Computed values

- rock salt nickel monoxide: DFT (PBEsol) (remark: not the ground state) mean magnitude of the group velocity on the Fermi surface 3.633 10⁵ m/s, near-E_F spin polarization -20.50 %, highest spin moment of any atom 0.954 Bohr magnetons; vs expt.: ordered moment 1.77 μB (for Ni)
- tetragonal NaI3 (sodium iodide) (I4/mmm): vdW-DF mean magnitude of the group velocity on the Fermi surface 5.514 10⁵ m/s
- cubic YGa3 intermetallic (Pm-3m): DFT-LDA (remark: doubtful) mean magnitude of the group velocity on the Fermi surface 6.475 10⁵ m/s
- cubic Mo3Te (molybdenum telluride) (Fm-3m): PW91 (remark: doubtful) mean magnitude of the group velocity on the Fermi surface 2.548 10⁵ m/s
- rhombohedral CuZnO2 (copper zinc oxide) (R-3m), at 12 GPa: DFT (PBEsol) mean magnitude of the group velocity on the Fermi surface 2.462 10⁵ m/s, near-E_F spin polarization -72.00 %, H − H(Cm) -78.14 meV atom⁻¹
- tetragonal CoAgZn2 intermetallic (P4/mmm), (001) in-plane biaxial strain of +0.5%: WC mean magnitude of the group velocity on the Fermi surface 4.896 10⁵ m/s
- cubic MgPb3 intermetallic (Pm-3m), in the MgIn3 lattice: DFT (PBE) (remark: doubtful) mean magnitude of the group velocity on the Fermi surface 7.797 10⁵ m/s
- rhombohedral PdAu intermetallic (R-3m), +1.2% [1-100] uniaxial strain: DFT (PBE) mean magnitude of the group velocity on the Fermi surface 4.903 10⁵ m/s, elastic strain energy 0.718 meV atom⁻¹, longitudinal stress in uniaxial tension (+) or compression (−) 1.141 GPa
- trigonal AIS (AgInS2) (P3m1), in the AgInSe2 lattice: DFT (PBEsol) (remark: doubtful) mean magnitude of the group velocity on the Fermi surface 2.257 10⁵ m/s
- hcp cobalt metal: TPSS (remark: doubtful) mean magnitude of the group velocity on the Fermi surface 3.402 10⁵ m/s
- tetragonal ordered Al0.5Ga0.5Bi (P-4m2): DFT-LDA (remark: doubtful) mean magnitude of the group velocity on the Fermi surface 6.156 10⁵ m/s
- TaNbP2 (Pmm2), +1.6% uniaxial strain along [010]: DFT (PBEsol) (remark: doubtful) mean magnitude of the group velocity on the Fermi surface 3.393 10⁵ m/s
- CsCl-type lithium auride: DFT (PBE) (remark: doubtful) mean magnitude of the group velocity on the Fermi surface 11.09 10⁵ m/s
- trigonal CoZnO2 (cobalt zinc oxide) (P3m1), (0001) in-plane biaxial strain of -0.75%: DFT (PBE) (remark: not the ground state) mean magnitude of the group velocity on the Fermi surface 0.961 10⁵ m/s, highest spin moment of any atom 2.379 Bohr magnetons, elastic strain energy 1.171 meV atom⁻¹, average of the two in-plane principal stresses (tension taken as positive) -1.463 GPa
- L12 Pd3Au (Pm-3m), +1% biaxial strain in the (110) plane: DFT (r2SCAN) (remark: doubtful) mean magnitude of the group velocity on the Fermi surface 2.660 10⁵ m/s
- tetragonal AgGaSeTe (P4mm): optB88-vdW mean magnitude of the group velocity on the Fermi surface 5.497 10⁵ m/s
- hexagonal bismuth antimonide (BiSb) (P6_3mc): DFT (PBEsol) mean magnitude of the group velocity on the Fermi surface 3.515 10⁵ m/s, total energy with respect to the P2/m structure 157.4 meV atom⁻¹
- orthorhombic elemental selenium (Se) (Pmma): r²SCAN+rVV10 (remark: doubtful) mean magnitude of the group velocity on the Fermi surface 10.23 10⁵ m/s
- cubic cadmium(II) selenide (CdSe) (Fm-3m), [111] axis strained by +3.6%, remaining dimensions unchanged: LDA (VWN) mean magnitude of the group velocity on the Fermi surface 4.352 10⁵ m/s
- CsCl-type CoFe: revPBE (remark: doubtful) mean magnitude of the group velocity on the Fermi surface 3.568 10⁵ m/s
- cubic In2Pb intermetallic (Fm-3m), in the Mg2Pb lattice: RPBE mean magnitude of the group velocity on the Fermi surface 10.17 10⁵ m/s
- hexagonal zirconium mononitride (ZrN) (P6_3/mmc), +0.5% [0001] uniaxial strain: DFT (r2SCAN) (remark: doubtful) mean magnitude of the group velocity on the Fermi surface 4.649 10⁵ m/s
- rhombohedral TaWC2 (tantalum tungsten carbide) (R-3m): DFT (PBE) mean magnitude of the group velocity on the Fermi surface 7.353 10⁵ m/s
- hexagonal manganese(II) telluride, biaxially strained by -3% in the (0001) plane, cell otherwise fixed: DFT (PBE) mean magnitude of the group velocity on the Fermi surface 3.433 10⁵ m/s, highest spin moment of any atom 3.715 Bohr magnetons, average of the two in-plane principal stresses (tension taken as positive) -3.241 GPa; vs expt.: unstrained MnTe (NiAs type, P63/mmc): ordered moment 5 μB (for Mn)